DFT results

| formula | space group | system | theory | remark | result |
|---|---|---|---|---|---|
| am-Ru50Ti50 | - | NM calculation | r2SCAN | a learned potential made the glass | mean Bader charge of Ru -1.29 e; mean Bader charge of Ti 1.29 e |
| ruthenium monosilicide | Pm-3m | - | r2SCAN | - | mean Bader charge of Ru -0.78 e; mean Bader charge of Si 0.78 e |